First-principles data

[r2SCAN] chalcopyrite InCuS2, Te_In, 1 in 8 (remark: doubtful): total spin magnetic moment of the cell = 0.333 μB, maximum atom-resolved spin moment = 0.072 μB